DFT results

compound  case  functional  remark  shortest nonbonded distance from adsorbate H to surface Ti [Å]  largest change in Si-N bond length on adsorption [Å]
SiMe3(NMe2) adsorbed on TiN(111), with a full layer of F in the places of the next N  coverage 1.08 per nm², intact  r2SCAN+rVV10  an idealized termination  3.19  0.011